Simulation summary

crystal	symmetry	case	method	result
orthorhombic ordered NbAs<sub>0.5</sub>P<sub>0.5</sub>	Imm2	(001) plane strained biaxially by -1.5%	PET-OMat-S (machine-learned potential)	average volume per atom 17 Å3/atom
orthorhombic VNb<sub>3</sub>O<sub>8</sub>	Cmmm	-	GGA-PBEsol	density of states within about 0.4 eV of the Fermi energy 0.471 states/eV per atom; near-E<sub>F</sub> spin polarization 28.50 %; largest atomic spin magnetic moment 1.838 μ_B